First-principles data

## a-SnO2-Ga2O3-ZnO-Al2O3 (molar ratio 48.4:13.7:27.3:10.6)
r2SCAN+rVV10 results
remark: a learned potential made the glass
specific heat capacity in the harmonic approximation at 500 K: 0.538 J g⁻¹ K⁻¹
specific heat capacity in the harmonic approximation at 600 K: 0.557 J g⁻¹ K⁻¹

## a-HfO2-Ta2O5-SiO2 (molar ratio 60.6:14.3:25.1)
r2SCAN+rVV10 results
remark: a learned potential made the glass
specific heat capacity in the harmonic approximation at 500 K: 0.374 J g⁻¹ K⁻¹
specific heat capacity in the harmonic approximation at 600 K: 0.389 J g⁻¹ K⁻¹

## a-In2O3-Ga2O3-ZnO (34.2 mol% Ga2O3 and 29.1 mol% ZnO, balance In2O3)
r2SCAN+rVV10 results
remark: a learned potential made the glass
specific heat capacity in the harmonic approximation at 100 K: 0.189 J g⁻¹ K⁻¹
specific heat capacity in the harmonic approximation at 150 K: 0.273 J g⁻¹ K⁻¹
specific heat capacity in the harmonic approximation at 200 K: 0.338 J g⁻¹ K⁻¹
specific heat capacity in the harmonic approximation at 250 K: 0.386 J g⁻¹ K⁻¹
specific heat capacity in the harmonic approximation at 300 K: 0.420 J g⁻¹ K⁻¹
specific heat capacity in the harmonic approximation at 400 K: 0.464 J g⁻¹ K⁻¹

## a-Al2O3-SiO2-SrO (molar ratio 29:36.1:34.8)
r2SCAN+rVV10 results
remark: a learned potential made the glass
specific heat capacity in the harmonic approximation at 100 K: 0.247 J g⁻¹ K⁻¹
specific heat capacity in the harmonic approximation at 150 K: 0.370 J g⁻¹ K⁻¹
specific heat capacity in the harmonic approximation at 200 K: 0.471 J g⁻¹ K⁻¹
specific heat capacity in the harmonic approximation at 250 K: 0.552 J g⁻¹ K⁻¹
specific heat capacity in the harmonic approximation at 300 K: 0.617 J g⁻¹ K⁻¹
specific heat capacity in the harmonic approximation at 400 K: 0.711 J g⁻¹ K⁻¹

## a-Si0.72Y0.28O0.57N0.86
r2SCAN+rVV10 results
remark: a learned potential made the glass
specific heat capacity in the harmonic approximation at 100 K: 0.191 J g⁻¹ K⁻¹
specific heat capacity in the harmonic approximation at 150 K: 0.310 J g⁻¹ K⁻¹
specific heat capacity in the harmonic approximation at 200 K: 0.412 J g⁻¹ K⁻¹
specific heat capacity in the harmonic approximation at 250 K: 0.497 J g⁻¹ K⁻¹
specific heat capacity in the harmonic approximation at 300 K: 0.568 J g⁻¹ K⁻¹
specific heat capacity in the harmonic approximation at 400 K: 0.671 J g⁻¹ K⁻¹

## Co57P16Nb15B12 amorphous alloy
r2SCAN results
remark: a learned potential made the glass
specific heat capacity in the harmonic approximation at 100 K: 0.210 J g⁻¹ K⁻¹
specific heat capacity in the harmonic approximation at 150 K: 0.296 J g⁻¹ K⁻¹
specific heat capacity in the harmonic approximation at 200 K: 0.349 J g⁻¹ K⁻¹
specific heat capacity in the harmonic approximation at 250 K: 0.381 J g⁻¹ K⁻¹
specific heat capacity in the harmonic approximation at 300 K: 0.402 J g⁻¹ K⁻¹
specific heat capacity in the harmonic approximation at 400 K: 0.426 J g⁻¹ K⁻¹

## a-SnO2-In2O3-WO3 (molar ratio 53.7:22:24.4)
r2SCAN+rVV10 results
remark: a learned potential made the glass
specific heat capacity in the harmonic approximation at 500 K: 0.411 J g⁻¹ K⁻¹
specific heat capacity in the harmonic approximation at 600 K: 0.425 J g⁻¹ K⁻¹

## a-B2O3-Na2O-SiO2-ZnO (molar ratio 46.8:14.5:29:9.7)
r2SCAN+rVV10 results
remark: a learned potential made the glass
specific heat capacity in the harmonic approximation at 100 K: 0.343 J g⁻¹ K⁻¹
specific heat capacity in the harmonic approximation at 150 K: 0.492 J g⁻¹ K⁻¹
specific heat capacity in the harmonic approximation at 200 K: 0.619 J g⁻¹ K⁻¹
specific heat capacity in the harmonic approximation at 250 K: 0.729 J g⁻¹ K⁻¹
specific heat capacity in the harmonic approximation at 300 K: 0.823 J g⁻¹ K⁻¹
specific heat capacity in the harmonic approximation at 400 K: 0.973 J g⁻¹ K⁻¹

## a-Si0.85C0.07H0.08 (2.114 g/cc)
r2SCAN+rVV10 results
remark: a learned potential made the glass
specific heat capacity in the harmonic approximation at 500 K: 0.884 J g⁻¹ K⁻¹
specific heat capacity in the harmonic approximation at 600 K: 0.912 J g⁻¹ K⁻¹

## a-In2O3-Al2O3-ZnO (molar ratio 54.1:29.4:16.5)
r2SCAN+rVV10 results
remark: a learned potential made the glass
specific heat capacity in the harmonic approximation at 100 K: 0.181 J g⁻¹ K⁻¹
specific heat capacity in the harmonic approximation at 150 K: 0.270 J g⁻¹ K⁻¹
specific heat capacity in the harmonic approximation at 200 K: 0.340 J g⁻¹ K⁻¹
specific heat capacity in the harmonic approximation at 250 K: 0.393 J g⁻¹ K⁻¹
specific heat capacity in the harmonic approximation at 300 K: 0.433 J g⁻¹ K⁻¹
specific heat capacity in the harmonic approximation at 400 K: 0.485 J g⁻¹ K⁻¹

## amorphous Si83B17 oxynitride with 60% N
r2SCAN+rVV10 results
remark: a learned potential made the glass; the cells have voids
specific heat capacity in the harmonic approximation at 500 K: 0.995 J g⁻¹ K⁻¹
specific heat capacity in the harmonic approximation at 600 K: 1.07 J g⁻¹ K⁻¹

## Ni84P16 amorphous alloy
r2SCAN results
remark: a learned potential made the glass
specific heat capacity in the harmonic approximation at 500 K: 0.443 J g⁻¹ K⁻¹
specific heat capacity in the harmonic approximation at 600 K: 0.448 J g⁻¹ K⁻¹

## amorphous Ge17As8Se75
r2SCAN+rVV10 results
remark: a learned potential made the glass
specific heat capacity in the harmonic approximation at 500 K: 0.315 J g⁻¹ K⁻¹
specific heat capacity in the harmonic approximation at 600 K: 0.317 J g⁻¹ K⁻¹

## a-Si0.95Al0.05O0.21N1.18
r2SCAN+rVV10 results
remark: a learned potential made the glass
specific heat capacity in the harmonic approximation at 500 K: 0.957 J g⁻¹ K⁻¹
specific heat capacity in the harmonic approximation at 600 K: 1.03 J g⁻¹ K⁻¹

## amorphous As29Ge28Te23Se20
r2SCAN+rVV10 results
remark: a learned potential made the glass
specific heat capacity in the harmonic approximation at 500 K: 0.281 J g⁻¹ K⁻¹
specific heat capacity in the harmonic approximation at 600 K: 0.283 J g⁻¹ K⁻¹

## a-Se84Sb9As7
r2SCAN+rVV10 results
remark: a learned potential made the glass
specific heat capacity in the harmonic approximation at 500 K: 0.297 J g⁻¹ K⁻¹
specific heat capacity in the harmonic approximation at 600 K: 0.299 J g⁻¹ K⁻¹